Al(C₂H₅)Cl adsorbed on the Al/Ru-terminated RuAl(110) surface; rev-vdW-DF2; Al-Cl bond length within the adsorbate 2.26 Å